DFT results

Crystal	Theory	Equilibrium interface separation deq [Å]
Au(111) on YF3(111) (β-YF3 structure)	r2SCAN+rVV10	2.11
Zr (0001) deposited on YF3 (111)	r2SCAN+rVV10	1.44
Ti(0001) on MoN(10−11) (δ-MoN structure)	r2SCAN+rVV10	1.42
Cr(110) on BaO(001) (rock salt structure)	r2SCAN+rVV10	2.46
Ru (0001) deposited on β-gallia-structured Ga2O3 (100)	r2SCAN+rVV10	2.33
Pt(111) on CoSi(001) (FeSi structure)	r2SCAN+rVV10	1.90
Al3Sc (111) deposited on WO3 (010)	r2SCAN+rVV10	0.91
Mo (110) deposited on Pb-terminated PbTiO3 (100)	r2SCAN+rVV10	2.22